DFT results

Crystal; Symmetry; Case; Method; Remark; Result
Cu4Ge4Sc3; C2/m, monoclinic; -; HSE06; -; DOS within ~0.4 eV of EF 0.181 states/eV per atom
Cu2SnSr; P6_3/mmc, hexagonal; -; HSE06; -; DOS within ~0.2 eV of EF 0.271 states/eV per atom
Hf3C2Si; P63/mmc; neutral B interstitial, 36-atom cell, from the pure elements; HSE06; doubtful: it includes the strain energy of another functional's geometry; formation enthalpy -0.16 eV
Fe8Ni; I4/mmm, tetragonal; -; PET-OMat-S (machine-learned potential); -; lowest optical-branch frequency at the BZ center (negative for an imaginary mode) 124.9 1/cm
Cu2Ni2Ru; R-3m, rhombohedral; (11-20) slab, 5.1 Å thick; HSE06; -; E_vac − EF 4.29 eV
Co5Ir2; R-3m, rhombohedral; -; vdW-DF-cx; -; "DOS within ~0.4 eV of EF 1.335 states/eV per atom; spin polarization around the Fermi energy -28.93 %; largest atomic spin magnetic moment 1.690 μB"
Al7P3As4; R3m; Cd substituting for Al (site 2 of 7), 1 in 21; optB88-vdW; doubtful: it includes the strain energy of another functional's geometry; substitution energy 2.05 eV
CoP2W; P6_3/mmc, hexagonal; -; N12; -; ΔHf -0.77 eV atom⁻¹
MgNiO2; Pmmm; Fe substituting for Ni, 1 in 8; GW (G₀W₀@r2SCAN); doubtful; theoretical widest DOS gap near the Fermi level EF 2.330 eV
BaGa2MgZn2; P-3m1, trigonal; neutral V(Ba), 24-atom host supercell, chemical potentials taken from the elemental phases; r2SCAN; doubtful; formation enthalpy 2.87 eV
ordered InTe0.5S0.5; Cm, monoclinic; -; rev-vdW-DF2; -; mean atomic volume 31.4 A^3/atom
Ag5Ti2; I4/mmm, tetragonal; (110) slab, 10.2 Å thick; WC; -; E_vac − EF 3.80 eV
Al2As2InSb; I-4m2, tetragonal; -; SevenNet-l3i5 (machine-learned potential); -; "C44 26.77 GPa; Hill-averaged Poisson ratio 0.323; HV (empirical estimate) 3.340 GPa; longitudinal wave velocity of the polycrystalline aggregate 4.402 km/s; aggregate shear-wave velocity VS 2.252 km/s; Debye characteristic temperature from elastic data 247.5 K"
AsCuF5; C2/c, monoclinic; two-dimensional (2D) nanosheet, 2-layer; HSE06+D3; not the ground state; largest atomic spin magnetic moment 0.829 μB
B6NbTa2; P-31m, trigonal; neutral V(B), 27-site supercell; rMS-RPBEl; -; DOS within ~0.4 eV of EF 0.267 states/eV per atom
Y3MnAl3Ge2; P-62m; neutral Y-on-Al antisite, 27-atom cell, from the pure elements; PBEsol; "not the ground state; doubtful"; formation enthalpy 1.21 eV
Se4SnZn2; I-42m, tetragonal; neutral V(Se), 35-atom host supercell, chemical potentials taken from the elemental phases; r2SCAN+rVV10; doubtful: it includes the strain energy of another functional's geometry; formation enthalpy 2.03 eV
O6SnSr2Zr; P2_1/c, monoclinic; Bi(Sn), 1 in every 4 substituted; r2SCAN; doubtful: the moment doesn't fit the electron count, so bands are partly filled on this k-mesh; "net spin magnetic moment per cell 0.778 μB; largest atomic spin magnetic moment 0.137 μB"
NdTe2; P4/nmm; -; r2SCAN; -; net magnetization 1.07 μB/atom
AgCa5; P4/mmm, tetragonal; (110) slab, 10.7 Å thick; HISS+SOC; doubtful: it includes the strain energy of another functional's geometry; specific surface energy 0.49 J m⁻²
La4Mg5Y; P4/mmm, tetragonal; -; PET-OMat-S (machine-learned potential); -; ΔHf -0.11 eV atom⁻¹
Ge7Sn5; P-4m2, tetragonal; Sb(Ge) (site 4 of 4), 1 in every 14 substituted; HSEsol; -; DOS within ~0.4 eV of EF 0.194 states/eV per atom
Mo2Ta3W2; P-1, triclinic; -; EAM (force field); -; lowest optical-branch frequency at the BZ center (negative for an imaginary mode) 86.98 1/cm
AgPd2V; P4/mmm, tetragonal; -; PBEsol; -; Debye characteristic temperature from elastic data 345.5 K